aniline adsorbed on GaN(0001), with NH2 on three in four of the top Ga atoms and NH3 on the rest, molecular adsorption, coverage 0.95 nm⁻² | r²SCAN+rVV10 (remark: the slab has an unscreened polarization field) | deformation energy of the surface 0.02 eV | deformation energy of the adsorbate 0.01 eV | interaction energy of the deformed adsorbate and surface -0.70 eV | nonlocal dispersion term of the adsorption energy -0.36 eV
Ru(0001), with a quarter layer of O in hcp hollows (2×2), N atom (in C6H18N3Sn; bonded to 2 C and Sn; N-C 1.41 to 1.45 Å, N-Sn 2.12 Å) of reacted Sn(NMe2)4 (split into C6H18N3Sn (on Ru) and C2H6N (on Ru)), coverage 0.99 per nm² | r²SCAN ΔSCF on r²SCAN+rVV10 geometries (remark: its lab check passed, but had no case like this; other products may be lower) | core-level N 1s binding energy (from the Fermi level, calibrated to one measured line) 397.55 eV
Si3N4 in non-crystalline form, reaction Si-N + HCl → Si-Cl + H-N of one molecule with one Si-N bond, product state at one 1.65 Å bond chosen for a low-energy transition state, attacked Si bonded to 4 N, leaving N bonded to 3 Si at 118° and 132° to that bond | r²SCAN+rVV10 (remark: a learned potential made the glass; the molecule falls apart with no barrier; the attacked bond doesn't fully break) | distance from the attacked Si to the leaving N 1.76 Å | distance from the attacked Si to the molecule's Cl 2.16 Å | distance from the molecule's Cl to the transferred H 2.40 Å | distance from the leaving N to the transferred H 1.02 Å
scandium trialuminide in Pm-3m, free-standing (110) nanofilm (thickness 0.72 nm), 5 atomic layers, Al-terminated on both sides, ordered N adlayer of 4.2 atoms/nm² on the top surface | DFT (r2SCAN) (remark: this method missed its lab check on elements' work functions) | work function (mean of the top and bottom faces) 4.25 eV